First-principles data

compound, symmetry, case, method, result
(100)-oriented Ni2AuIn2 surface, "P4/mbm, #127", 6.9 Å thick film, HSE06 hybrid DFT, average DOS within approximately ±0.2 eV of the Fermi level 0.402 states/eV per atom
ZrSeTe, P63mc, "sheet, 2 layers", optB86b-vdW, average DOS within approximately ±0.2 eV of the Fermi level 0.245 states/eV per atom
BaSr, -, "slab cut parallel to the (001) plane, thickness ~10 Å, La replacing the outermost Ba atoms", GGA-PBEsol, average DOS within approximately ±0.2 eV of the Fermi level 1.844 states/eV per atom
Nb2MoNi, "P4/mmm, #123", -, vdW-DF-C09, average DOS within approximately ±0.2 eV of the Fermi level 1.004 states/eV per atom; mean magnitude of the group velocity on the Fermi surface 3.125 10⁵ m/s